First-principles data

[transition-state theory on optB88-vdW//r2SCAN+rVV10] amorphous SiO2 with 4.1 OH per nm², SiH2I2 adsorbed, 1.45 nm² cell, gas at 10 Pa (remark: not checked against measurements; one patch of a glass that a learned potential made; the slab has a lower form): log₁₀ of the equilibrium fractional surface coverage of the undissociated molecule at 250 °C, reactions excluded = -5.0